Calculations on sodium hexachlorotitanate(IV) (Na₂TiCl₆) (space group P-3m1, trigonal) with r2SCAN+U+rVV10 yield a ΔHf of -1.87 eV per atom.
Calculations on O₄SbY (space group P2/c, monoclinic) with HSE yield a calculated energy gap of 4.39 eV.
Calculations on the (010) surface of ZnMoO4 (space group P-1) with r²SCAN yield a γ_surf of 0.43 J/m2.
Calculations on the HgMg₅Si (101) surface (space group P4/mmm, tetragonal) with r²SCAN yield a γ_surf of 0.70 J/m2.
With Boltzmann equation in r2SCAN, we obtain for cerium oxyselenide (Ce₂O₂Se) (space group P-3m1, trigonal) (temperature: 300) (remark: without scattering by spins) an avg. lattice thermal conductivity (LTC) at room temperature with the r2SCAN meta-GGA of 7.3 W/(m·K), a lowest directional κL at room temperature (r2SCAN, phonon BTE) of 7.04 W/(m·K) and a κL,max/κL,min at room temperature (r2SCAN, BTE) of 1.07.
Calculations on Tl2AlHf(AsO4)3 (space group P213) (temperature: 300) with r²SCAN yield a lattice contribution to the thermal conductivity at room temperature, maximized over direction (Boltzmann equation, r2SCAN functional) of 0.97 W/(m·K), a κL (avg., isotopically pure, 300 K, r2SCAN-BTE) of 0.97 W/(m·K), a fractional four-phonon contribution to the inverse lifetime of heat-carrying phonons at room temperature from Boltzmann transport theory at the r2SCAN level of 16.7 %, a phonon mean-free-path at a normalised accumulated thermal conductivity of 0.5 at room temperature (Peierls–Boltzmann equation, r²SCAN) of 31.0 nm, a phononic thermal conductivity κph parallel to the crystallographic a axis at room temperature from the BTE at the r2SCAN level of 0.97 W/(m·K) and a r2SCAN lattice thermal conductivity κL in the b direction at room temperature from the phonon Boltzmann equation of 0.97 W/(m·K).
Calculations on AuBe₂ (space group I4/mmm, tetragonal) with GGA-PBEsol yield an elastic shear modulus of 69 GPa and a Young modulus of 182 GPa.
Calculations on the ordered Ta₀.₅Nb₀.₅N (10-10) surface (space group P3m1, trigonal) with r²SCAN yield a γ_surf of 2.70 J/m2.
Calculations on ZnBe2Te3 (space group P63mc) with HSE yield a calculated energy gap of 2.73 eV.
Calculations on Nb₃O₂₀V₅ (space group P1, triclinic) with r2SCAN+U yield a static dielectric constant κ of 44.0.
With isotropic Eliashberg theory in PBEsol, we obtain for InOTi₂ (space group P6₃/mmc, hexagonal) a superconducting critical temperature Tc from the isotropic Eliashberg equations of 15.4 K.
With r2SCANh, we obtain for MgGa(CN₂)₂(OH) (space group Cc, monoclinic) a static dielectric constant κ of 9.1.